Calculated properties

Calculations on the (0001) face of hexagonal thallium hafnium titanium sulfide (TlHf2TiS6) (space group P-62m, No. 189) with r2SCAN yield a surface energy of 0.02 J/m2.
With r2SCAN+rVV10, we obtain for the (310) face of tetragonal lithium barium iodide (Li2BaI4) (space group P4/nbm, No. 125) a surface energy of 0.28 J/m2.
Calculations on hexagonal Ti6Sn5(0001) with r2SCAN+rVV10 yield a surface energy of 1.64 J/m2.
With r2SCAN+rVV10, we obtain for the (01-13) surface of PbBr2 (space group P-3m1) a surface energy of 0.18 J/m2.
With r2SCAN, we obtain for the (111) surface of MgPd2Sb (space group Fm-3m) a surface energy of 0.97 J/m2.
Calculations on tetragonal As1 B4 P3(001) (space group I-42m, No. 121) with r2SCAN (remark: may be polar) yield a surface energy of 2.27 J/m2.
Calculations on the (001) surface of ZrIr5AuAl3 (space group I4/mmm) (another cut) with r2SCAN yield a surface energy of 1.88 J/m2.
With r2SCAN, we obtain for the (001) face of tetragonal terbium iron silicide (TbFe2Si2) (space group I4/mmm, No. 139) (another termination, nonmagnetic calculation) a surface energy of 1.80 J/m2.
Calculations on tetragonal La-Y compound LaY(101) (space group P4/nmm, No. 129) with PBE yield a surface energy of 0.84 J/m2.
Calculations on cubic Sc-W compound ScW2(111) (space group Fd-3m, No. 227) (a different cut) with r2SCAN yield a surface energy of 2.62 J/m2.
Calculations on the (101) surface of Pr2FeCoSi6 (space group P4mm) (no spin) with r2SCAN yield a surface energy of 1.55 J/m2.
Calculations on cubic La-Lu-Cu compound LaLuCu2(331) (space group Fm-3m, No. 225) with r2SCAN yield a surface energy of 1.10 J/m2.
Calculations on the (001) face of tetragonal cesium strontium aluminum germanide (Cs3Sr2Al10Ge2) (space group I4/mmm, No. 139) with r2SCAN+rVV10 yield a surface energy of 0.10 J/m2.
With r2SCAN, we obtain for the (0001) surface of CsTh3As4 (space group R-3m) a surface energy of 0.39 J/m2.
With PBE, we obtain for cubic Ni-Zr-Sn compound Ni2ZrSn(100) (space group Fm-3m, No. 225) (spin polarization neglected) a surface energy of 1.73 J/m2.
Calculations on tetragonal Nb-Rh compound NbRh(101) (space group P4/mmm, No. 123) with r2SCAN+rVV10 yield a surface energy of 2.72 J/m2.